Calculated properties

Crystal & Space group & Method & Calculated energy band gap [eV] \\
\hline
I8 Li2 Sc1 Y1 & C2/m, #12 & r2SCAN+D3(BJ) & 2.08 \\